formula & symmetry & functional & unscreened Drude plasma energy [eV] & lowest plasmon energy [eV] & plasmonic quality factor −ε$_{1}$/ε$_{2}$ at 633 nm & solar absorptance of an opaque sample [%] & VLT (10 nm film) [%] & interband ε$_{2}$ averaged over 800–2500 nm \\
\hline
Ti$_{2}$Mn$_{3}$Ga & P6$_{3}$/mmc, #194 & DFT-r2SCAN & 1.79 & 17.74 & 0.00 & 42 & 20 & 42 \\